DFT results

MgLuIn₃Tl₃ in No. 115
functional: PET-OMat-S (machine-learned potential)
frequency of the lowest Γ-point optical mode (negative values denote imaginary frequencies): 36.15 cm⁻¹

RbAuTe₂ in No. 194, on the lattice of RbYTe2
functional: PBEsol
frequency of the lowest Γ-point optical mode (negative values denote imaginary frequencies): -49.37 cm⁻¹

PdZnAl₆ in No. 47
functional: PBE
frequency of the lowest Γ-point optical mode (negative values denote imaginary frequencies): -131.7 cm⁻¹

InGaSb2 in P3m1, -1% uniaxial strain along [11-20]
functional: PBEsol
frequency of the lowest Γ-point optical mode (negative values denote imaginary frequencies): 28.74 cm⁻¹

Li2Ca2SbAs in Pmm2
functional: PET-MAD-S 1.6 (machine-learned potential)
frequency of the lowest Γ-point optical mode (negative values denote imaginary frequencies): 48.44 cm⁻¹

HfTaB₂ in No. 123
functional: PBEsol
frequency of the lowest Γ-point optical mode (negative values denote imaginary frequencies): 139.5 cm⁻¹

PdNiAg₂Sn₄ in No. 164
functional: SevenNet-l3i5 (machine-learned potential)
frequency of the lowest Γ-point optical mode (negative values denote imaginary frequencies): 41.74 cm⁻¹

In₃GaSe₂S₂ in No. 156, -1% biaxial strain in the (0001) plane
functional: PET-OMat-S+D3(BJ) (machine-learned potential)
frequency of the lowest Γ-point optical mode (negative values denote imaginary frequencies): 19.03 cm⁻¹

Mg₃CdGe₂Si₂N₈ in No. 1
functional: PET-OMat-S (machine-learned potential)
frequency of the lowest Γ-point optical mode (negative values denote imaginary frequencies): 125.2 cm⁻¹

ordered Sn₀.₃₇₅Si₀.₆₂₅ in No. 215
functional: PBEsol
frequency of the lowest Γ-point optical mode (negative values denote imaginary frequencies): 65.05 cm⁻¹

Cd₃S₂Te in No. 156
functional: Stillinger-Weber (force field)
frequency of the lowest Γ-point optical mode (negative values denote imaginary frequencies): 58.51 cm⁻¹

In₃P₂As in No. 44
functional: r²SCAN+D3(BJ)-ATM
frequency of the lowest Γ-point optical mode (negative values denote imaginary frequencies): 59.71 cm⁻¹

Hf₈Al₂C₃N₃ in No. 164
functional: MACE-MPA-0 (machine-learned potential)
frequency of the lowest Γ-point optical mode (negative values denote imaginary frequencies): 33.81 cm⁻¹

Mg₂SnTiO₆ in No. 123
functional: MACE-MPA-0 (machine-learned potential)
frequency of the lowest Γ-point optical mode (negative values denote imaginary frequencies): -213.4 cm⁻¹

ordered Si₀.₅Ge₀.₅ in No. 51, -0.5% biaxial strain in the (001) plane
functional: PBE
frequency of the lowest Γ-point optical mode (negative values denote imaginary frequencies): 99.59 cm⁻¹

AgCu₂Sb in No. 216, at 6 GPa
functional: PET-MAD-S 1.6 (machine-learned potential)
frequency of the lowest Γ-point optical mode (negative values denote imaginary frequencies): 71.85 cm⁻¹